Calculated properties

Calculations on the point defect P_Se in MgSe2 (P6_3/mmc, #194) (on 1 of 16 sublattice sites) with PBEsol yield an electronic DOS in a window of about ±0.4 eV centered on the Fermi energy of 0.231 states/eV per atom.
Calculations on a neutral Nb-on-Ta antisite in TaNbN (P3m1) (27-atom cell) with PBEsol yield an electronic DOS in a window of about ±0.4 eV centered on the Fermi energy of 0.415 states/eV per atom.
Calculations on TiNbRh5Cu2Al5 (P4mm, #99) with r²SCAN yield an electronic DOS in a window of about ±0.4 eV centered on the Fermi energy of 0.428 states/eV per atom.
Calculations on the point defect N_O (next to 1 Ir) in KLaIrO4 (I4mm, #107) (25% N doping) with PBEsol (remark: doubtful) yield an electronic DOS in a window of about ±0.4 eV centered on the Fermi energy of 0.759 states/eV per atom.